Computed values

Cu7Si [P-6m2]
functional: r2SCAN+rVV10
ρ: 8.64 g cm⁻³
energy above the lowest-energy combination of other phases: 7 meV per atom
crystal binding energy relative to isolated atoms: 4.27 eV atom⁻¹
total DOS at the Fermi energy: 0.26 per eV per atom

Rh₆SrGe₄ [P6̄m2, #187]
functional: r2SCAN
ρ: 9.56 g cm⁻³
energy above the lowest-energy combination of other phases: -30 meV per atom
crystal binding energy relative to isolated atoms: 5.22 eV atom⁻¹
total DOS at the Fermi energy: 0.38 per eV per atom

FeCo₂O₄ [P4₃22, #95]
functional: r2SCAN+U
ρ: 5.32 g cm⁻³

AuCu₁₅P₁₆N₃₂ [I4̄, #82]
functional: r2SCAN
ρ: 5.61 g cm⁻³
energy above the lowest-energy combination of other phases: 53 meV per atom
crystal binding energy relative to isolated atoms: 4.44 eV atom⁻¹